First-principles data

PW6B95-D3(BJ)//ωB97X-D3(BJ) predicts that the reaction of ZrHF<sub>3</sub> with H<sub>2</sub> to form ZrH<sub>2</sub>F<sub>2</sub> and HF in the gas phase (remark: the same calculation in ωB97M-V missed its lab check on transition metals' reaction enthalpies) has a reaction enthalpy at 298 K of 222.3 kJ/mol.
r²SCAN+rVV10 gives the reaction O-Si(SiCl3)Cl2* + H2O + NH3 → O-Si(SiCl3)Cl(OH)* + NH3·HCl (co-reactant's ligand exchange; following O-H* + Si2Cl6 → O-Si(SiCl3)Cl2* + HCl; the grafted Si is bonded to one O of the surface; SiCl3 = trichlorosilyl) on low-cristobalite SiO<sub>2</sub>(101) carrying 4.9 single (Q³) SiOH groups per 100 Å² (calculated in a cell of 1.63 square nanometers) a zero-point correction to the activation barrier (from the adsorbed state) of -0.01 eV, a zero-point correction to the transition-state energy (relative to the separated reactants) of 0.18 eV and a zero-point correction to the co-adsorption energy of both molecules before reaction of 0.19 eV.
PW6B95-D3(BJ)//ωB97X-D3(BJ) predicts that the silylation channel of the gas-phase WBr₅ + SiH₂Cl₂ reaction leading to W(SiHCl₂)Br₄ + HBr (remark: not checked against measurements; strong spin-orbit coupling is left out) has an activation enthalpy at 298 K (from separated reactants, doublet path) of 98.4 kJ/mol.
r²SCAN+rVV10//rev-vdW-DF2 gives Co(CO)* → Co* + CO* on the Si-terminated CoSi<sub>2</sub>(111) surface with 16.1 Si nm⁻² preadsorbed (1.12 nm² of surface per periodic cell) (remark: the same calculation in rev-vdW-DF2 missed its lab check on clean surfaces' barriers; the saddle has no imaginary mode on a rigid slab) an energy of the transition state less that on the clean surface, both relative to the gas of 1.28 eV.